r2SCAN + T-matrix and Boltzmann transport run on 3C-SiC (space group F-43m), Mg on C's site, charge +1, 1 unpaired electron, Mg relaxed off the site, like an interstitial beside a vacancy, no free-carrier scattering, 1e20 defects/cm³ (remark: this method missed its lab check on dopants that give free carriers; the defect's scattering is probably a little low; leaves out scattering by the defect's spin or reorientation; rough, as its electronic state depends on the k-points) finished: average phonon-defect scattering rate at 2 THz = 2.7 ns⁻¹, average phonon-defect scattering rate at 3 THz = 220 ns⁻¹, average phonon-defect scattering rate at 4 THz = 85 ns⁻¹, average phonon-defect scattering rate at 6 THz = 270 ns⁻¹, average phonon-defect scattering rate at 8 THz = 210 ns⁻¹, average phonon-defect scattering rate at 12 THz = 190 ns⁻¹